{"formula": "BaNi7Co6O18", "sg": "P-1", "xc": "r2SCAN+U", "ΔHf [eV atom⁻¹]": -1.27}
{"formula": "CsNaHg2F6 (cesium sodium mercury fluoride)", "sg": "Pmc21", "xc": "r²SCAN", "ΔHf [eV atom⁻¹]": -2.12}
{"formula": "Y3Cu3O8", "sg": "Cmc21", "xc": "r2SCAN+U", "ΔHf [eV atom⁻¹]": -2.43}
{"formula": "CaLu3AlSiO9", "sg": "P21/c", "xc": "r²SCAN", "ΔHf [eV atom⁻¹]": -3.57}
{"formula": "Ba3ScGe (barium scandium germanide)", "sg": "P4/nmm", "xc": "r²SCAN", "ΔHf [eV atom⁻¹]": -0.43}
{"formula": "LiCrO2", "sg": "Pnma", "xc": "r2SCAN+rVV10", "ΔHf [eV atom⁻¹]": -2.44}
{"formula": "intermetallic TlIn4Bi3", "sg": "I4/mcm", "xc": "r2SCAN+rVV10", "ΔHf [eV atom⁻¹]": 0.04}
{"formula": "K2MgSb", "sg": "P4/nmm", "xc": "r²SCAN", "ΔHf [eV atom⁻¹]": -0.53}